First-principles data

When Cd grain-boundary diffusion in fcc Cu along the Σ5 (310)[001] symmetric tilt boundary is calculated with r2SCAN meta-GGA (remark: this method missed its lab check), the migration barrier of the pair of substitutional Cd and a vacancy on Cu sites (along [1-30]) is 1.51 eV and the migration barrier of the Cd interstitial or interstitialcy (along [1-30]) is 1.47 eV.